First-principles data

## amorphous In-Ga oxide (In:Ga = 2:1), In atom (bonded to 6 O; 3.96 Å from the defect) at an O vacancy holding one H (charge +1; as H on metal; the missing O was bonded to 2 In and 1 Ga; nearest metals Ga at 1.9 Å, In at 2.0 Å, In at 2.1 Å, Ga at 3.4 Å and In at 3.6 Å)
HSE06 on r²SCAN geometries results
remark: such values missed their lab check, which had only other elements; a learned potential made the glass
quadrupole coupling C_Q of ¹¹⁵In: -249 MHz

## H₂O* + O* → 2 OH* on the Si-terminated NbSi₂(10-12) surface
optB88-vdW//rev-vdW-DF2 results
remark: the same calculation in rev-vdW-DF2 missed its lab check; the surface itself rearranges
activation barrier from the separately adsorbed reactants: 0.20 eV

## gas-phase dissociative electron attachment e⁻ + RuCpCl → RuCp⁻ + Cl
PBE0-D3(BJ)//ωB97X-D3(BJ) results
remark: not checked against measurements; a ground state's spin is unsure
thermochemical threshold energy at 0 K: 4.33 eV

## crystalline InGaZnO₄ (R3m) at a substitutional Si doping level of 1.4×10²¹/cm³ (In-site fraction 11.1%), Ga/Zn layer-ordered crystal, periodic neutral dopants, pristine r2SCAN cell, no SOC
r2SCAN meta-GGA results
remark: the same calculation in HSE06 missed its lab check
Fermi level above the valence band edge: 2.942 eV
rise of the absorption edge: 1.206 eV
optical effective mass of the electrons: 0.476 m_e
unscreened plasma energy: 1.99 eV

## tetragonal (P42/nmc) ZrO2 with Ge on 3.12% of the cation sites and uncompensated vacancies on 1.56% of the O sites, stress-free, one quasi-random Zr31GeO63 cell
DFT-LDA results
remark: the same calculation in r2SCAN+rVV10 missed its lab check
mean static permittivity (at fixed strain): 37.6
lowest principal static permittivity (at fixed strain): 22.3
middle principal static permittivity (at fixed strain): 43.9
highest principal static permittivity (at fixed strain): 46.7

## amorphous InZnO_x (In/Zn = 2/1), O atom (bonded to 3 Zn; to 1 In and 3 Zn without the defect; 1.92 Å from the defect) at interstitial H (charge -1; as a hydroxyl; nearest metals Zn at 2.2 Å, In at 2.6 Å, Zn at 2.9 Å, In at 3.1 Å and In at 3.1 Å)
r2SCAN meta-GGA results
remark: such values missed their lab check; a learned potential made the glass; the structure isn't a minimum in HSE06; it may ionize in a larger cell; metals trap two of the electrons, and in HSE06 such forms are almost never as stable as charge +1; includes a lasting rearrangement of the glass
quadrupole coupling C_Q of ¹⁷O: 3.38 MHz
field-gradient asymmetry η: 0.38

## adsorbate-free Mo (110) facet, surface Mo atom (bonded to H and 10 Mo; level with the adsorbate-free surface's top heavy atom; one of 6 alike) beside reacted AsH3 (split into As (on Mo) and 3 × H (on Mo)), adsorbate coverage of 0.89 per nm²
r²SCAN ΔSCF on r²SCAN+rVV10 geometries results
remark: its lab check passed, but had no case like this; other products may be lower
core-level Mo 3d5/2 binding energy (from the Fermi level, calibrated to one measured line): 227.73 eV
core-level Mo 3d5/2 binding-energy shift (relative to the substrate's own line): -0.17 eV
initial-state part of the Mo 3d5/2 shift (relative to the substrate's own line): -0.08 eV
final-state (screening) part of the Mo 3d5/2 shift (relative to the substrate's own line): -0.09 eV

## CO adsorbed on Al-terminated Al3Ta(110)
rev-vdW-DF2 results
remark: this method missed its lab check
adsorption energy (negative if bound): -0.96 eV
formation energy (against CH4(g), H2O(g) and H2(g)): 1.79 eV

## gas-phase dissociation GeMe(SiH3) → Ge(SiH3) + CH3
PBE0-D3(BJ)//ωB97X-D3(BJ) results
remark: not checked against measurements
bond dissociation energy at 0 K: 2.60 eV

## Si dangling bond backed by two C and one N near the nitrided SiO₂/4H-SiC(11-20) interface, 0.6 Å into the 4H-SiC from interface 1, total charge 0, reaction: Si-H + H′2 → Si-H′ + HH′
HSE06 hybrid DFT results
remark: one path at one site in one model; an end point may not be fully relaxed; the path dips below its start; this method missed its lab check
energy of the initial state relative to the neutral passivated site alone and H2 in the gas: 0.53 eV

## tetragonal (P42/nmc) HfO₂ co-doped with 6.25 at.% Y and 6.25 at.% Ta (cation basis), coherent with the (001) plane of the polar phase at 0% biaxial strain, in its own most stable orientation, one SQS supercell (Hf₂₈Y₂Ta₂O₆₄)
r²SCAN+rVV10 results
remark: the tetragonal cell is distorted, and is tetragonal only on average
mean Born effective charge of Y: 3.99 e
mean Born effective charge of Hf: 5.25 e
mean Born effective charge of Ta: 6.14 e
mean Born effective charge of O: -2.61 e

## Si substituting for Al at the Σ3 (111)[1-10] symmetric tilt grain boundary in CsCl-type NiAl, solute coverage 3.52 atoms/nm²
LAK + Landauer transport results
remark: the same calculation in r2SCAN missed its lab check on pure metals' clean boundaries; may not be converged
specific resistance added to the clean boundary's: 0.083 fΩ m²
specific resistance: 0.801 fΩ m²
mean electron reflection probability: 46.4 %
Landauer conductance per area: 0.5786 ×10¹⁵ S/m²